First-principles data

Sr4Sb2Te(100) (#122) (another cut of the same face) was studied in r2SCAN+rVV10, where its surface energy equals 0.68 J/m2.
Within r2SCAN, SrSm2Se4(211) (#122) is found to have a surface energy of 0.66 J/m2.
Within MPB, on r2SCAN with the gap of HSE06, LaMg5Sb9Se9S11 (#1) is found to have a least pitch of two waveguides at 1310 nm of 1090 nm.
Within r2SCAN+U+rVV10, NaTi2BrCl8 (P21/m) is found to have a bulk modulus of 17 GPa.
Mg5Bi2Sb8 (#98) (temperature: 300) was studied in r2SCAN+rVV10, where its lattice thermal conductivity along c at 300 K by the Boltzmann equation in r2SCAN equals 1.80 W/(m K).
AgNbMo2Te6 (#193) was studied in r2SCAN+rVV10, where its shear modulus equals 22 GPa and its Young's modulus equals 57 GPa.
NaInSeS (#160) was studied in DD-r2SCANH with spin-orbit coupling, where its excess of the least direct gap over the band gap by DD-r2SCANH equals 0.30 eV.
ZrTi (#59) was studied in r2SCAN (remark: the magnetic order is undecided), where its magnetic moment equals 0.00 μB/atom.
ScGaO3 (Pbcn) was studied in r2SCAN, where its formation energy equals -2.93 eV/atom.
Within the Boltzmann equation for a metal (on r2SCAN's electron-phonon coupling, with PBEsol's spin-orbit correction), MgHf2ZrN4 (#139) (spin-orbit: if heavy) is found to have a phonon-limited resistivity at 300 K in r2SCAN, with any correction for spin-orbit coupling of 19.84 μΩ cm, a phonon-limited resistivity at 300 K along the best direction of 16.38 μΩ cm, a ratio of the highest to the lowest resistivity by direction of 2.10, a mean free path of electrons at 300 K in r2SCAN, with any correction for spin-orbit coupling of 6.7 nm, a Drude lifetime of the electrons at 300 K in r2SCAN, with any correction for spin-orbit coupling of 7.0 fs and a resistivity at 300 K of a square wire 8 nm wide in r2SCAN, with any correction for spin-orbit coupling of 24.5 μΩ cm.
Within r2SCAN, Hg3Be4Te7(30-1) (#5) is found to have a surface energy of 0.28 J/m2.
Within r2SCAN+rVV10, K4(O2)F2 (#12) is found to have a volume of 18.1 Å³/atom.
CaYMg2Sn2Bi2 (#99) was studied in r2SCAN, where its magnetic moment equals 0.00 μB/atom.
Within r2SCAN, Cu2HgTiTe4(211) (#111) (remark: may be polar) is found to have a surface energy of 0.41 J/m2.
Be2Al8SiO16 (#160) was studied in HSE06, where its calculated least direct gap equals 7.17 eV.
Within r2SCAN, BaW6Br3Cl11 (#1) is found to have a density of 4.94 g/cm³, an energy above competing phases of -3 meV/atom and a cohesive energy of 4.40 eV/atom.